Computed values

r2SCAN+rVV10 shifted to the HSE06 gap predicts that Cs1 Ge1 Pu1 S4 (P-1) has a n_∞ of 2.11, an optical permittivity ε_opt of 4.44, an optical constant n at 589 nm of 2.18, a long-wavelength refractive-index anisotropy of 0.106, a Δn at 589 nm of 0.134 and an Abbe number V_d of 18.
DFT-HSE06 predicts that C6H3Br3O2 (P212121) has a theoretical energy gap of 4.2 eV.
r2SCAN+rVV10 gives Cl8 H2 K1 Ru1 (P-1) a potassium electric field gradient (V_zz) of -0.49 ×10²¹ V/m², an EFG asymmetry (K) of 0.48, a K quadrupolar coupling magnitude of 0.715 MHz, a position of the highest-frequency peak in the potassium NQR spectrum of 0.371 MHz, a ruthenium electric field gradient (V_zz) of -3.25 ×10²¹ V/m² and an EFG asymmetry (Ru) of 0.66.
DFT-r2SCAN predicts that Y2Sc5Ni3 (Cmc21) has a heat of formation of -0.2 eV per atom.
DFT-r2SCAN gives Ag2 Al1 La8 (C2/m) an elastic stiffness C44 of 19.5 GPa, an elastic stiffness C55 of 12.4 GPa, an elastic stiffness C66 of 16.8 GPa, an elastic stiffness C15 of -3.2 GPa, an elastic stiffness C25 of 3.5 GPa and an elastic stiffness C35 of -0.8 GPa.
DFT-r2SCAN predicts that C1 Ca2 Fe2 Si2 (C2/m) has a max. atomic-sphere spin moment m_s of 1.13 μB.
DFT-r2SCAN gives Mo2 Ta3 W4 (P-3m1) a R at λ = 450 nm of 55 %, a R at λ = 550 nm of 57 %, a R at λ = 633 nm of 60 % and a R at λ = 650 nm of 61 %.
DFT-r2SCAN gives Ag6 Ca12 In1 (Im-3) an average QTAIM charge of Ca of 1.20 e, an average QTAIM charge of Ag of -1.86 e and an average QTAIM charge of In of -3.21 e.
DFT-r2SCAN gives Ca2 Cu1 Pt3 Si4 (P-4m2) (remark: metallic, and in good metals electrons carry most of the heat) a Wiedemann–Franz electronic thermal conductivity at room temperature of 26 W/(m·K), a bulk-to-shear modulus ratio of 2.84, a v_l of 4.85 km/s, a transverse elastic wave velocity v_t of 2.37 km/s, a mean sound velocity v_m of 2.67 km/s, a Debye temperature θ_D of 308 K and a minimum lattice thermal conductivity κ_min of 0.80 W/(m·K).
DFT-r2SCAN predicts that Ag8 In1 (I4/mmm) has a B_0 of 99 GPa.
DFT-HSE06 predicts that Br9 Na1 Rb3 V2 (C2/m) has a largest unsigned sphere-projected magnetic moment among vanadium sites of 2.49 μB.
DFT-r2SCAN gives Cu2 Ir1 Ni1 Sc4 (R-3m) a Drude plasma frequency of 4.60 eV, a square root of the mean-square Fermi velocity of 4.89 ×10⁵ m/s, a λ × ρ_0 of 12.0 ×10⁻¹⁶ Ω m², a lowest plasma frequency ω_p of 4.52 eV, a largest principal plasma frequency of 4.75 eV and a product of bulk resistivity and mean free path (ρ_0λ) along the optimal axis of 11.4 ×10⁻¹⁶ Ω m².